{"formula": "GeScTe", "sg": "P-3m1", "xc": "r²SCAN", "net moment [μB/atom]": 0.0}
{"formula": "Be2GeSiN4", "sg": "I-42m", "xc": "r²SCAN", "net moment [μB/atom]": 0.0}
{"formula": "B4FeW4", "sg": "Immm", "xc": "r²SCAN", "net moment [μB/atom]": 0.0}
{"formula": "Gd5O14TaTi2", "sg": "P1", "xc": "r²SCAN", "remark": "the magnetic order is undecided", "net moment [μB/atom]": 0.0}
{"formula": "CrO8Ti2V2", "sg": "P1", "xc": "r2SCAN+U", "remark": "the magnetic order is undecided", "net moment [μB/atom]": 0.2}
{"formula": "Pd3Se4Y", "sg": "Pm-3n", "xc": "r²SCAN", "net moment [μB/atom]": 0.0}
{"formula": "CoGaSn", "sg": "F-43m", "xc": "r²SCAN", "net moment [μB/atom]": 0.0}
{"formula": "Dy2Ge2O7", "sg": "Fd-3m", "xc": "r²SCAN", "remark": "4f moments left out", "net moment [μB/atom]": 0.0}
{"formula": "BiO2SeY", "sg": "Cmcm", "xc": "r²SCAN", "net moment [μB/atom]": 0.0}
{"formula": "GeN2Si", "sg": "Pna21", "xc": "r²SCAN", "net moment [μB/atom]": 0.0}
{"formula": "Ni6Pd", "sg": "R-3", "xc": "r²SCAN", "net moment [μB/atom]": 0.7}
{"formula": "strontium zirconium selenide", "sg": "Pnma", "xc": "r2SCAN+rVV10", "net moment [μB/atom]": 0.0}
{"formula": "Sb3Th5", "sg": "P4/mmm", "xc": "r²SCAN", "net moment [μB/atom]": 0.0}
{"formula": "V3SbO10", "sg": "Pc", "xc": "r2SCAN+rVV10", "net moment [μB/atom]": 0.0}
{"formula": "CaMg2Bi2", "sg": "R-3m", "xc": "HSE06+D3", "net moment [μB/atom]": 0.0}
{"formula": "As16GeSi8Te4Zn10", "sg": "I-4", "xc": "r2SCANh", "net moment [μB/atom]": 0.0}
{"formula": "Ba(N3)F", "sg": "P63/mmc", "xc": "HSE06", "net moment [μB/atom]": 0.0}
{"formula": "LaLiMg2", "sg": "F-43m", "xc": "r²SCAN", "net moment [μB/atom]": 0.0}
{"formula": "rhombohedral perovskite potassium niobate", "xc": "r2SCANh", "net moment [μB/atom]": 0.0}
{"formula": "selenium", "sg": "P2/c", "xc": "r²SCAN", "net moment [μB/atom]": 0.0}
{"formula": "Cs4Ga4Hg3Te12Zn", "sg": "C2/c", "xc": "r²SCAN", "net moment [μB/atom]": 0.0}
{"formula": "As2GeTe4", "sg": "Cm", "xc": "r2SCAN+rVV10", "net moment [μB/atom]": 0.0}
{"formula": "phosphorus trifluoride", "sg": "R-3", "xc": "HSE06+D3", "net moment [μB/atom]": 0.0}
{"formula": "Br4CdLi2", "sg": "Cmmm", "xc": "r2SCAN+rVV10", "net moment [μB/atom]": 0.0}